Computed values

r²SCAN gives the FeTa₃S₆(0001) surface (space group P6₃22) (terminated by Fe over 3 S and, on the other side, terminated by 3 S over 3 Ta) an average surface energy of the two slab faces of 0.68 J/m2 and an azimuthally averaged mean surface stress (tensile > 0) of -0.4 N/m. r2SCAN+rVV10 predicts that SrSnBi (space group Cmcm) has an exfoliation energy of 37.1 meV/Å^2, an E_exf per atom of 133 meV per atom, a single-layer electronic density of states at the Fermi energy of 0.37 per eV per atom, a work function of the layer of 3.79 eV and a single-layer thickness (outermost atoms, center to center) of 6.76 Å. r2SCAN with HSE06 band edges predicts that C on P's site in β-ZnP2 (space group P21/c) (site 4e at 0.08 0.74 0.89) has a number of unpaired electrons (q = 0) of 1 and a number of unpaired electrons (q = -1) of 0.00. r2SCAN+rVV10 gives the In₄Te₃(100) surface (space group Pnnm) (terminated by In over In and InTe₃) a direction-averaged surface stress (tensile positive) of -0.3 N/m.